Simulation summary

- HfTlNaCl6 (P-31c, trigonal): r2SCAN+rVV10 number of 6s electrons per thallium atom in filled states 2.0, occupied Tl 6s band center relative to the valence band maximum -2.83 eV, number of 6p electrons per thallium atom in filled states 0.7, number of 5d electrons per hafnium atom in filled states 2.4, number of 3p electrons per chlorine atom in filled states 5.4, occupied Cl 3p band center relative to the valence band maximum -2.12 eV
- SnPb7Te8 (Fm-3m, cubic): r2SCAN+rVV10 number of 5s electrons per tellurium atom in filled states 1.8, occupied Te 5s band center relative to the valence band maximum -11.13 eV, number of 5p electrons per tellurium atom in filled states 4.4, occupied Te 5p band center relative to the valence band maximum -2.48 eV
- Ir4WNb3 (Pmmm, orthorhombic): DFT-r2SCAN number of 4d electrons per niobium atom in filled states 4.2, occupied Nb 4d band centre relative to E_F -2.85 eV, number of 5d electrons per tungsten atom in filled states 4.9, occupied W 5d band centre relative to E_F -2.88 eV, number of 5d electrons per iridium atom in filled states 7.9, occupied Ir 5d band centre relative to E_F -3.32 eV
- GaInAgMg (R3m, rhombohedral): DFT-r2SCAN number of 4d electrons per silver atom in filled states 9.8, occupied Ag 4d band centre relative to E_F -5.62 eV, number of 5s electrons per indium atom in filled states 1.3, occupied In 5s band centre relative to E_F -5.65 eV, number of 5p electrons per indium atom in filled states 2.3, occupied In 5p band centre relative to E_F -3.42 eV
- Ba3Y2NpO9 (Immm): r2SCAN+U number of 5p electrons per barium atom in filled states 5.9, occupied Ba 5p band center relative to the valence band maximum -11.61 eV, number of 4d electrons per yttrium atom in filled states 1.3, occupied Y 4d band center relative to the valence band maximum -2.45 eV, number of 6d electrons per neptunium atom in filled states 1.8, occupied Np 6d band center relative to the valence band maximum -3.64 eV
- Ba2MnAs2O8 (P-1, triclinic): r2SCAN+U number of 5p electrons per barium atom in filled states 5.9, occupied Ba 5p band center relative to the valence band maximum -11.80 eV, number of 3d electrons per manganese atom in filled states 5.2, occupied Mn 3d band center relative to the valence band maximum -2.80 eV, number of 4s electrons per arsenic atom in filled states 0.5, occupied As 4s band center relative to the valence band maximum -9.19 eV
- Bi3HfSr (Pbcm, orthorhombic): r2SCAN+rVV10 number of 5d electrons per hafnium atom in filled states 3.0, occupied Hf 5d band centre relative to E_F -2.03 eV, number of 6s electrons per bismuth atom in filled states 1.8, occupied Bi 6s band centre relative to E_F -10.69 eV, number of 6p electrons per bismuth atom in filled states 3.7, occupied Bi 6p band centre relative to E_F -2.21 eV
- La2B3Cl (P-6m2, hexagonal): DFT-r2SCAN number of 3p electrons per chlorine atom in filled states 5.3, occupied Cl 3p band centre relative to E_F -6.98 eV
- CaAcOsO6 (P312): DFT-r2SCAN number of 2p electrons per oxygen atom in filled states 4.8, occupied O 2p band centre relative to E_F -3.51 eV
- BaAg5In2 (Immm): DFT-r2SCAN number of 5p electrons per indium atom in filled states 2.6, occupied In 5p band centre relative to E_F -2.23 eV
- SnRuSc2 (P4/mmm, tetragonal): DFT-r2SCAN number of 5p electrons per tin atom in filled states 3.0, occupied Sn 5p band centre relative to E_F -3.03 eV
- Sc2NiSn (P21/m): DFT-r2SCAN number of 5p electrons per tin atom in filled states 3.4, occupied Sn 5p band centre relative to E_F -2.75 eV
- Nb3WMn8 (P3m1): DFT-r2SCAN number of 4d electrons per niobium atom in filled states 4.4, occupied Nb 4d band centre relative to E_F -2.08 eV, number of 5d electrons per tungsten atom in filled states 5.1, occupied W 5d band centre relative to E_F -2.14 eV, number of 3d electrons per manganese atom in filled states 5.7, occupied Mn 3d band centre relative to E_F -2.89 eV
- Nd(NO3)3·6H2O (P-1, triclinic): r2SCAN+rVV10 number of 2p electrons per nitrogen atom in filled states 1.8, occupied N 2p band center relative to the valence band maximum -7.62 eV, number of 1s electrons per hydrogen atom in filled states 0.4, occupied H 1s band center relative to the valence band maximum -6.62 eV, number of 5d electrons per neodymium atom in filled states 1.1, occupied Nd 5d band center relative to the valence band maximum -3.53 eV
- Ag2F5 (C2/c): DFT-r2SCAN number of 4d electrons per silver atom in filled states 9.1, occupied Ag 4d band centre relative to E_F -3.21 eV, number of 2p electrons per fluorine atom in filled states 5.6, occupied F 2p band centre relative to E_F -3.44 eV
- BiAg2LaO2S2 (P4mm, tetragonal): DFT-r2SCAN number of 4d electrons per silver atom in filled states 9.8, occupied Ag 4d band center relative to the valence band maximum -3.47 eV, number of 5d electrons per lanthanum atom in filled states 1.2, occupied La 5d band center relative to the valence band maximum -3.28 eV, number of 4f electrons per lanthanum atom in filled states 0.2, occupied La 4f band center relative to the valence band maximum -2.39 eV